Computed values

## ordered YSc0.5In0.5N2 [C2/m]
PET-MAD-S 1.6+D3(BJ) (machine-learned potential) results
VRH shear modulus G: 109.0 GPa
Hill-averaged Young's modulus: 270.5 GPa